Computed values

Q: What does rev-vdW-DF2 give for the reaction Ta((CH3)3CN)(N(CH3)2)3* → Ta((CH3)3CN)(N(CH3)2)2* + N(CH3)2* on N-terminated ε-TaN(10-11) (remark: this method puts whole depositions too far uphill)?
A: The ΔrE for separately adsorbed species is -1.96 eV.

Q: What does PBEsol give for tetragonal (P42/nmc) HfO2 doped with 6.25 at.% C (cation basis) (σ = 0, single SQS configuration, Hf30C2O64) (remark: the same calculation in r2SCAN+rVV10 missed its lab check; the tetragonal cell is distorted, and is tetragonal only on average; the cell is held, and may deform if free)?
A: The mean static dielectric constant at fixed strain is 33.8, the lowest principal static κ at fixed strain is 23.0, the intermediate principal value of the clamped static dielectric tensor is 35.5 and the largest principal static dielectric constant at fixed strain is 43.0.

Q: What does r²SCAN-D4//ωB97X-D3(BJ) give for the fragmentation of gaseous Hf(SiH3)Cl3 into HfCl3 and SiH3⁻ upon electron capture (remark: not checked against measurements)?
A: The thermochemical threshold Eth(0 K) is 1.23 eV.

Task: estimate the r2SCAN result for interstitial B at the (211) twin boundary in C11b WSi2 (one solute atom per 0.85 nm²) (remark: not checked against measurements).
Answer: Rice-Wang embrittlement energy per solute atom, signed negative for embrittlers and positive for cohesion enhancers, solute not redistributed after cleavage -0.35 eV, Δ(2γ_int), solute left at its as-cleaved site -0.07 J m⁻² and ΔE_seg,FS of an interstitial solute from bulk WSi2, no solute repositioning after cleavage (negative if bound) -2.46 eV

Q: What does optB86b-vdW on r²SCAN geometries give for vacancy-mediated Co diffusion in Ti5Si3 in P6_3/mcm (substitutional on the Ti site, paired with V_Ti) (remark: the same calculation in r2SCAN missed its lab check)?
A: The Q at fixed vacancy concentration is 2.46 eV.

Q: What does rev-vdW-DF2//r²SCAN+rVV10 give for the reaction O-H* + Ru(EtCp)(dmpd) → O-Ru(dmpd)* + EtCpH (Ru(EtCp)(dmpd) = (2,4-dimethylpentadienyl)(ethylcyclopentadienyl)ruthenium) on a-Ta2O5 with an OH site density of 4.7 sites/nm² (A = 1.27 nm² per cell) (remark: not checked against measurements; one patch of a glass that a learned potential made; the slab has a lower form)?
A: The ΔE_rxn (separated reactants → adsorbed products) is -0.61 eV, the overall reaction energy, separated reactants to separated products is 1.40 eV and the product desorption energy is 2.01 eV.

Task: estimate the ωB97X-D3(BJ) result for gaseous ZrI4⁺ (doublet, cation of: zirconium tetraiodide).
Answer: minimum center–ligand bond length r(Zr–I) 2.591 Å, longest Zr–I distance from the central atom to a ligand 2.702 Å, θ_min(I–Zr–I) 73 degrees and max. bond angle I-Zr-I 116 degrees

Q: What does RPBE//rev-vdW-DF2 give for the reaction Ir(hfac)(CO)2* → Ir(hfac)(CO)* + CO* on Ir(111) (hfac: hexafluoroacetylacetonate)?
A: The activation barrier relative to the adsorbed reactant is 0.22 eV and the transition-state energy referenced to the vapour-phase reactant is 0.15 eV.

Task: estimate the HSE06 result for a Co_Ge center in Ge-I (global-minimum configuration found for each charge state).
Answer: ΔV_rel (q = -2, EF = EV) 1.2 Å³, relaxation volume in charge state -2 with the Fermi level at the conduction band minimum -15.0 Å³, change in formation energy per unit tensile biaxial strain in the (001) plane for charge state -2 with the Fermi level at the valence band maximum -7 meV/% and slope of defect formation energy vs. tensile strain, uniaxial stress along [110], charge -2, Fermi level at the valence band edge -3 meV/%

Q: What does HSE06 give for P42/nmc-phase Hf0.5Zr0.5O2 whose cation sites are 18.8% Nd and whose O sites are 4.69% vacant, the vacancies compensating the dopant (σ = 0, single SQS configuration, Hf13Zr13Nd6O61) (remark: not checked against measurements; the tetragonal cell is distorted, and is tetragonal only on average; nearer to cubic than to tetragonal; 4f levels left out)?
A: The calculated electronic band gap (counting any defect levels) is 5.43 eV.

Q: What does PBEsol ΔSCF on r²SCAN+rVV10 geometries give for an N atom (in C9H23HfN3; bonded to 2 C and Hf) of the adsorbed product of the step O-Hf(NEtMe)3* + H → O-Hf(NEtMe)2(NMeCHMe)* + H2 (earlier: Hf(NEtMe)4 binds at O-H and loses NEtMe as HNEtMe) on hydroxylated α-cristobalite SiO2(101) (single silanols, 4.9 OH/nm²) (at a coverage of 0.61/nm²) (remark: its lab check passed, but had no case like this; the product may have lower forms)?
A: The binding energy Eb of the nitrogen 1s level with respect to the vacuum level of the surface without adsorbates (calibrated to one measured line) is 402.83 eV.

Task: estimate the r²SCAN on HSE06 geometries result for an As_Hf center in monoclinic HfO2 in P2_1/c (charge -2, spin 1/2, about C1 symmetry, nucleus: O with 3 Hf at 2.04 to 2.14 Å, 2.86 Å from the atom with the most spin) (remark: this charge is never the stable one; in a test radical the isotropic part was over 25% off the all-electron value).
Answer: isotropic hyperfine parameter a for ¹⁷O -13.9 MHz and uniaxial hyperfine constant b of the oxygen-17 nucleus (A∥ = a + 2b) -1.41 MHz

Q: What does r2SCAN give for wurtzite GaN with B on 16.7% of the cation sites ((0001) film at -3% biaxial strain, one quasi-random Ga40B8N48 cell) (remark: the same calculation in r2SCAN+rVV10 missed its lab check)?
A: The basal-plane high-frequency permittivity ε∞,11, 3 ∥ c is 5.15 and the ε∞ parallel to c is 5.69.

Task: estimate the PBEsol result for Mo-doped polar orthorhombic (Pca2_1) ZrO2 with Mo on 6.25% of the cation sites and compensating vacancies on 3.12% of the cation sites (σ = 0, single SQS configuration, Zr29Mo2O64).
Answer: mean static dielectric constant at fixed strain 28.3, static dielectric constant along the long a axis at fixed strain 25.0, ε22^S (static) 29.2 and static dielectric constant parallel to the polarization axis c at constant strain 30.8

Task: estimate the PBEsol result for the band of the Si-C stretch of CH3 bonded to Si (mixed with the wag of SiH2 bonded to C and Si; one mode per cell) at the reacting site after the step SiH3CH3(g) → SiH2CH3* + H* (at the two atoms of one dimer (bare Si and bare Si)) on (2×1) reconstruction of clean Si(001) (in-plane cell area of 2.4 nm²) (remark: not checked against measurements; the product may have lower forms; rough, from few k-points).
Answer: sum of the two in-plane components of the infrared intensity per cell 6.7 km/mol

Q: What does r²SCAN+rVV10 give for the etch step *NbOF + *F → NbOF2(g) (the Nb is an adatom, and takes F from the terrace) on Nb(110) with a terrace F density of 3.3 per nm² (surface area of 1.23 nm² per cell) (remark: its electronic state is in doubt)?
A: The ZPE(TS) − ZPE(IS) is -0.01 eV.

Q: What does LDA give for CaHfO3 (perovskite) ((111)-oriented film under +2% biaxial strain, space group P21/c) (remark: not checked against measurements)?
A: The E(strained) − E(stress-free) is 35.1 meV per formula unit and the average in-plane normal stress (positive in tension) is 4.4 GPa.

Task: estimate the HSE06 result for an Al_Si center in Si2ON2 in Cmc2_1 (remark: a lower state may be missing; a further charge may be stable; not checked against measurements).
Answer: q_min (lowest stable charge state) -1 e

Task: estimate the B3LYP-D4/C-PCM with no outer waters result for [SnF2(OH)3(H2O)]- (solvent: water) (octahedral, S = 0).
Answer: tin–fluorine bond length 2.033 Å, shortest Sn–O(hydroxide) distance 2.025 Å, largest Sn–O(hydroxido) bond distance 2.034 Å and distance between tin and the coordinated water oxygen 2.329 Å

Task: estimate the HSE06-D3(BJ)//r²SCAN+rVV10 with a ωB97M-V cluster correction result for the reaction CH3* + H* → CH4(g) (recombinative desorption) at two bonded surface atoms (Ge-CH3 and Ge-H) on otherwise H-terminated Si(110) (A = 1.25 nm² per surface cell) (remark: not checked against measurements).
Answer: reaction energy to the separated products 1.17 eV, reaction energy ΔE before by-product desorption, products adsorbed 0.98 eV and E_des of the gaseous product 0.20 eV

Task: estimate the LC-ωPBE-D3(BJ)/SMD//B3LYP-D4 result for the aqueous cleavage of the Ge-Ge bond of GeH2(GeH3)-GeH3 (a cluster model of germanium) by NH3 (3 further explicit waters, etchant at 1 mol/L, direct path with no adduct) (remark: this method missed its lab check; no saddle was found, so a constrained structure stands in for it).
Answer: relative free energy of TS2 at 25 °C (Ge-O bond formation, separated reactants taken as zero) 155.6 kJ mol⁻¹

Task: estimate the LAK on r²SCAN geometries result for a Zn atom (bonded to 3 O; to 4 O without the defect; 2.61 Å from the defect) at an O vacancy (charge 0; the missing O was bonded to 1 Ga and 3 Zn; nearest metals Ga at 1.6 Å, Zn at 1.7 Å, Zn at 2.5 Å, Zn at 2.6 Å and Zn at 3.7 Å) in reduced-density amorphous InGaZnO4 (ρ = 5.24 g cm⁻³) (remark: such values missed their lab check; a learned potential made the glass).
Answer: ⁶⁷Zn C_Q -46.9 MHz

Q: What does HSE06 on r²SCAN+rVV10 geometries give for a 180° wall with an (010) wall plane in the polar o-phase (Pca2_1) of ZrO2 (wall model: tetragonal pattern reversed, polar layers in register (local Pbca symmetry), ε_biaxial = +2% across the polar axis) (remark: not checked against measurements)?
A: The domain wall energy is 58.5 mJ/m² and the wall-migration energy barrier for a single step of the entire wall, with O moving across the cation plane is 257.8 mJ/m².

Q: What does DD-PBE0 give for a substitutional nitrogen impurity (N_O) in amorphous In-Ga-Zn-O of composition In:Ga:Zn = 3:1:1 (remark: a learned potential made the glass; not checked against measurements, and a related check on crystals missed)?
A: The SD over sites of the energy of incorporation from ½N2 into an existing oxygen vacancy (charge 0 before, -1 after, Fermi level at the conduction band edge) is 0.60 eV.

Q: What does RPBE on rescaled r²SCAN geometries give for an unsupported (11-20) film with a thickness of 0.41 nm, made of Ru in P6_3/mmc ([1-100] transport, 3 ML slab, 300 K) (remark: not checked against measurements; functionals differ widely on its moments)?
A: The ballistic conductance per unit width at E − EF = -0.2 eV is 3.22 G₀/nm, the ballistic conductance per unit width at E − EF = -0.1 eV is 4.25 G₀/nm, the ballistic conductance per unit width at E − EF = +0.1 eV is 6.82 G₀/nm and the ballistic conductance per unit width at E − EF = +0.2 eV is 7.47 G₀/nm.

Task: estimate the transition-state theory on r²SCAN+rVV10 result for the reaction WF6 → WF5* + F* at a full inhibitor layer of butanethiol (bound by BuSH → C4H9S* + ½ H2; 5.6 per nm²) on clean TiN(100) surface (supercell area 1.78 nm², p_gas = 10 Pa) (remark: not checked against measurements; an unconfirmed saddle; its electronic state is in doubt; other bonds change too; the inhibitors move aside, over an unknown barrier; the product can fall back, so it assumes a further step that takes 1 s; the reference layer relaxed to a lower form; with estimated vibrations).
Answer: common logarithm of the net per-site reaction rate in s⁻¹ at 250 °C, competition from other reactions ignored -10.8, common logarithm of the net per-site reaction rate in s⁻¹ at 400 °C, competition from other reactions ignored -9.6 and common logarithm of the net per-site reaction rate in s⁻¹ at 550 °C, competition from other reactions ignored -10.2

Q: What does r²SCAN+rVV10 give for a 5-layer stack of BN in Ab Ca Bc Ca Ac stacking (site order: bottom to top, uppercase = anion) (remark: not checked against measurements)?
A: The interlayer binding energy per interface is 21.48 meV/Å^2, the out-of-plane potential difference (top minus bottom, in vacuum) is -119.7 mV and the out-of-plane dipole moment per unit area P_2D (positive upward) is -1.060 pC/m.

Task: estimate the B2GP-PLYP-D3(BJ)//ωB97X-D3(BJ) result for the gas-phase dissociative ionization e⁻ + SiF3I → SiF2I + F⁺ + 2 e⁻ (remark: not checked against measurements).
Answer: thermochemical threshold Eth(0 K) 24.03 eV

Task: estimate the transition-state theory on rev-vdW-DF2//r²SCAN+rVV10 result for the reaction Ru(tmm)(CO)3 → Ru(tmm)(CO)2* + CO* (Ru(tmm)(CO)3 = tricarbonyl(trimethylenemethane)ruthenium) at a full inhibitor layer of hexanethiol (bound by HexSH → C6H13S* + ½ H2; 6.1 per nm²), less one molecule per cell, on bare copper(111) (supercell area 1.48 nm², p_gas = 10 Pa) (remark: not checked against measurements; an unconfirmed saddle; the inhibitors move aside, over an unknown barrier; with estimated vibrations).
Answer: log10 of the first-order rate constant for reaction of the adsorbed species, in s⁻¹, at 250 °C -15.6

Q: What does PBEsol give for PdAl in P213?
A: The a-axis length is 4.8504 Å.
Experimentally, PdAl (P213) has a = 4.867 Å (FeSi type (B20), high-temperature phase).

Q: What does PBE0-D3(BJ)//ωB97X-D3(BJ) give for the gas-phase dissociative ionization e⁻ + ZnCl(dmae) → Zn(dmae) + Cl⁺ + 2 e⁻ (dmae: 2-dimethylaminoethoxo) (remark: not checked against measurements)?
A: The thermochemical threshold Eth(0 K) is 17.63 eV.

Task: estimate the PBEsol ΔSCF on r²SCAN+rVV10 geometries result for a C atom (bonded to H, O and C, and to 2 Mo of the surface) of intact adsorbed butanal on clean (110) surface of molybdenum (at a coverage of 0.89/nm²) (remark: not checked against measurements).
Answer: core-level C 1s binding-energy shift (relative to C bonded to H, O and C in gaseous butanal, after adding the adsorbate-free surface's work function) -3.21 eV